DFT results

a-In<sub>17.6</sub>Sn<sub>16.5</sub>Ga<sub>2.6</sub>O<sub>63.3</sub> was studied in r²SCAN+rVV10 (remark: a learned potential made the glass), where its density equals 6.657 g/cm³, its Young's modulus equals 118 GPa, its mean coordination of the cations equals 5.70, its mean bond length equals 2.100 Å and its formation energy equals -1.78 eV/atom.